Computed values

Within r2SCAN, the interface between Au3Mo and a-Al2O3 (remark: a learned potential made the glass) is found to have a separated-electrode WF of 4.84 eV and an unrelaxed work of adhesion of 0.624 J m-2.